r2SCAN molecular dynamics gives a recoiling O atom in InGaZnO4 (layered, Ga/Zn-ordered structure, axes b < a < c, bonded to 2 Ga and 2 Zn, 182-atom cell at 0 K, kicked along [0.39 -1 -0.17], 62° from pointing at a bonded neighbour, on a line that passes 0.5 Å from the O atom 4.2 Å ahead) (remark: not checked against measurements) a total formation energy of the relaxed defects left by a recoil of 14.3 eV of 6.19 eV.
rev-vdW-DF2 predicts that the H-elimination step Mo((CH₃)₃CN)2(N(CH₃)₂)2* → Mo((CH₃)₃CN)2(CH₃NCH₂)(N(CH₃)₂)* + H* on an Mo(110) surface carrying 14.3 Si atoms nm⁻² (cell cross-section 1.75 nm^2) (remark: this method missed its lab check on clean surfaces' barriers; an adsorbed state may be short-lived) has a transition-state energy relative to the adsorbed reactant of 1.70 eV.
GGA-PBEsol predicts that the band of the wag of CH2 bonded to two C (one mode per cell) at the reacting site after the step O-H* + Si(nPr)Cl3 → O-Si(nPr)Cl2* + HCl on hydroxylated α-Al2O3(0001), with 15.3 bridging OH per nm² (1.4 nm² cell) (remark: such values missed their lab check in r2SCAN+rVV10; the product may have lower forms) has an ω_harm of 1310 cm-1.
GGA-PBEsol predicts that a single CuInP₂S₆-type layer of AgInP₂Se₆ (downward-pointing dipole, relaxed from a polar starting structure) (remark: not checked against measurements; it has no polar well) has a lattice constant of 6.446 Å, a thickness d (outermost atomic plane to outermost atomic plane) of 3.52 Å and a V(top vacuum) − V(bottom vacuum) of 0.000 V.
detailed balance with unit sticking on rev-vdW-DF2 predicts that CH2CCH2 adsorbed on Al/Cu-terminated η2-CuAl(001) (axes b < c < a) (remark: this method missed its lab check on binding energies) has a log10 k_des(200 °C) in s⁻¹ of -6.9, a log10 k_des(300 °C) in s⁻¹ of -2.6 and a log10 k_des(400 °C) in s⁻¹ of 0.4.
transition-state theory on rev-vdW-DF2//r2SCAN+rVV10 predicts that the reaction CH3* → CH2* + H* (decomposition of an adsorbed fragment; the group's H moves to a surface P atom that is three or more bonds from its site, and its C atom bonds to a surface In atom that is two bonds from its site) at two bonded surface atoms (In-CH3 and P-H) on otherwise clean InP(110) surface (periodic surface cell, 1.47 nm²) (remark: r2SCAN+rVV10 missed its lab check on barriers) has a log10 k (k in s⁻¹) at 400 °C of -6.6, a log10 k (k in s⁻¹) at 550 °C of -3.2 and a log10 k (k in s⁻¹) at 700 °C of -0.7.
DD-PBE0 on HSE06 geometries predicts that Ir on Ti's site in rutile TiO2 [P42/mnm] (charge +2, spin 3/2, about D2h symmetry, nucleus: Ti with 6 O at 1.86 to 2.06 Å, 3.06 Å from the atom with the most spin, mean of 2 alike) (remark: not checked against measurements) has a nuclear quadrupole coupling constant CQ of ⁴⁷Ti of 10.5 MHz.
PBE0-D3(BJ)//ωB97X-D3(BJ) gives gaseous ZrH2 (name: zirconium dihydride) an adiabatic electron affinity of 0.61 eV.
r2SCAN+rVV10 on rescaled rev-vdW-DF2 geometries gives outdiffusion of oxygen at the IrSi(011) surface with Si termination (b shortest, c longest (b < a < c), O layer of 5.1 nm⁻², 4 per cell, least tightly bound atom from its most stable site at depth ≤ 2.15 Å to its most stable site on the surface, with the others still on the surface) (remark: not checked against measurements; the layer reconstructs the surface, and other reconstructions may be lower; a whole plane shifted sideways, so it may depend on the slab's size; metastable, as a structure with another adatom moved lies lower; the saddle leads to a state with another adatom moved; not the effective barrier, as the route passes a lower minimum that would trap the atom) a transition-state energy relative to the initial state, excluding zero-point energy of 0.34 eV.
rev-vdW-DF2 on r2SCAN+rVV10 geometries predicts that one niobium atom on an unsupported hexagonal BN monolayer with a 21.8° tilt boundary of five- and seven-membered rings, with N-N bonds (remark: not checked against measurements; a trap on the path costs more to leave; from below, a trap on the path costs more to leave; the highest hop lies on one face, not in the crossing) has an Eb(top→bottom) through the sheet, referenced to the landing site of 0.90 eV and an Eb(bottom→top) through the sheet, referenced to the landing site of 0.91 eV.
r²SCAN gives the 10 O atoms (those within 4 Å of the defect) at an O vacancy (charge 0; the missing O was bonded to 1 In and 3 Zn; nearest metals Zn at 1.7 Å, In at 2.4 Å, Zn at 2.4 Å, Zn at 2.7 Å and Zn at 3.0 Å) in a-InZnO (In:Zn = 1:2) (remark: not checked against measurements; a learned potential made the glass) an initial-state contribution to the mean oxygen 1s binding-energy shift from the same atoms in the absence of the defect of 0.06 eV.
r2SCAN on r2SCAN+rVV10 geometries predicts that a surface Cu atom (bonded to H and 8 Cu, and to Si of the adsorbate; 0.1 Å above the adsorbate-free surface's top heavy atom; one of 4 alike) beside reacted Si2H6 (split into 2 × SiH3 (on Cu)) on adsorbate-free Cu (100) facet (θ = 0.99 nm⁻²) (remark: other products may be lower) has a net Bader charge of the copper atom in the ground state of 0.07 e and a Bader charge of Cu with the core hole (hole charge included) of 0.56 e.
DD-PBE0 on HSE06 geometries predicts that Nb on Zr's site next to Sr on Zr's site in monoclinic ZrO2 [P21/c] (charge 0, spin 1/2, about C1 symmetry, nucleus: Zr with 7 O at 2.03 to 2.48 Å, 2.04 Å from the atom with the most spin) (remark: this charge is never the stable one) has a quadrupolar coupling constant of ⁹¹Zr of 30.4 MHz and a local spin population from Voronoi analysis of -0.016 electrons.
r²SCAN predicts that Si diffusing interstitially in tetragonal TiTaN₂ [I4₁/amd, tetragonal] (atomically ordered alloy) (remark: not checked against measurements) has an E_int − E_min, with E_int for the true interstitial and E_min for the lowest-energy form, on a host site of 0.34 eV.
HSE06 ΔSCF on r2SCAN geometries gives an O atom (neighbours Ga at 1.85 Å (which has 4 O), In at 2.10 Å (5 O), In at 2.30 Å (5 O); 2.93 Å from the defect) at an O vacancy holding one H (charge -1; as H on metal; the missing O was bonded to 2 In and 2 Ga; nearest metals In at 1.9 Å, Ga at 2.1 Å, In at 2.2 Å, Ga at 2.3 Å and Ga at 3.4 Å) in amorphous In-Ga oxide (In:Ga = 2:1) (remark: not checked against measurements; a learned potential made the glass; it may ionize in a larger cell; metals trap two of the electrons, and in HSE06 such forms are almost never as stable as charge +1; includes a lasting rearrangement of the glass; without the cell's charged background, about 0.2 eV higher per unit of positive charge) an O 1s core-level shift (CLS) from the mean O binding energy in the pristine film of -0.61 eV.
HSE gives a substitutional Ta impurity at the Al site (TaAl) in cubic Ga₇AlAs₈ [F4̄3m, cubic] (atomically ordered alloy, each species in equilibrium with its pure elemental phase) (remark: a hybrid suits this metal reservoir poorly; not checked against measurements) an E_form (EF at midgap) of 2.70 eV, a ground-state defect charge for EF − EV = Eg/2 of 0.00 e, a formation energy at the VBM for charge state +2 of 1.92 eV, a formation energy at the VBM for charge state +1 of 2.08 eV and a formation energy at the VBM for charge state 0 of 2.70 eV.
r²SCAN gives tetragonal (P42/nmc) ZrO2 with Zn on 3.12% of the cation sites and Mo on 3.12% of the cation sites (stress-free, one quasi-random Zr30ZnMoO64 cell) (remark: the same calculation in r2SCAN+rVV10 missed its lab check) a ΔE relative to the polar Pca2_1 phase of 8.5 meV per formula unit.
rev-vdW-DF2 gives SiH2I adsorbed on Co/Si-terminated CoSi(100) precovered with 3.2 Me-amd per nm² (1.56 nm² cell, Me-amd: N,N'-dimethylacetamidinate) (remark: this method missed its lab check on clean surfaces; the layer has a lower arrangement that the search missed; the clean surface's cell may differ in width) an adsorption energy difference from the bare surface (positive if weaker) of 1.20 eV.
r2SCAN with HSE06 band edges predicts that a Fe interstitial (Feᵢ) in zincblende CdS (atoms exchanged with reservoirs of the pure elements) (remark: a lower state may be missing; not checked against measurements) has an E_form (EF at midgap) of 0.89 eV and a ground-state defect charge for EF − EV = Eg/2 of 2 e.
r2SCAN+rVV10 predicts that one H2O molecule on free-standing graphene with a four-atom hole (one C and its three neighbours) (at the vdW adsorption minimum) has a distance between the center of mass and the sheet midplane of 2.62 Å, a lateral offset d∥ of the centre of mass relative to the defect centre of 0.11 Å, an angle between the line from the molecule's O to the mean of its H and the normal that points away from the sheet of 139 degrees, an atoms-in-molecules (AIM) net charge of the molecule of -0.02 e, a closest H(molecule)···C(sheet) contact of 2.65 Å and a longest O-H bond length in the molecule of 0.966 Å.
G0W0@ωB97X-D3(BJ)//ωB97X-D3(BJ) gives gaseous SeMe(NCO) (name: (isocyanato)(methyl)selenium) an ionisation energy of occupied level 1, counted from the highest, degenerate levels grouped of 8.8 eV, an ionisation energy of occupied level 2, counted from the highest, degenerate levels grouped of 11.1 eV, an ionisation energy of occupied level 3, counted from the highest, degenerate levels grouped of 11.9 eV, an ionisation energy of occupied level 4, counted from the highest, degenerate levels grouped of 13.2 eV, an ionisation energy of occupied level 5, counted from the highest, degenerate levels grouped of 14.8 eV and an ionisation energy of occupied level 6, counted from the highest, degenerate levels grouped of 15.4 eV.
ωB97X-D3(BJ) predicts that the transition state of the gas-phase oxygen transfer Ru(cymene) + N2O → RuO(cymene) + N2 (singlet path; cymene: p-cymene) has a magnitude of the imaginary wavenumber of 117 cm-1, a ruthenium–nitrogen interatomic distance (shorter additional reactant–reactant bond) of 1.83 Å, a Mayer bond order of the shorter additional Ru-N bond between the two reactants of 1.18, a length of the longer additional bond between the reactants (Ru-N) of 2.75 Å, a Mayer bond order of the longer additional Ru-N bond between the two reactants of 0.20 and an overall charge on the first reactant's atoms by Hirshfeld (stockholder) partitioning of 0.57 e.
ωB97X-D3(BJ) gives gaseous MoHCpBr(CO)(NO) a dipole moment μ of 5.20 D.
r2SCAN+rVV10 on rescaled r2SCAN geometries gives interstitial P in Al [Fm-3m] (under 1 bar of P2, if no compound forms) (remark: not checked against measurements) a log10 of the equilibrium concentration of dissolved P in atoms per host atom at 100 °C of -24.6, a log10 of the equilibrium concentration of dissolved P in atoms per host atom at 400 °C of -15.3 and a log10 of the equilibrium concentration of dissolved P in atoms per host atom at 800 °C of -11.0.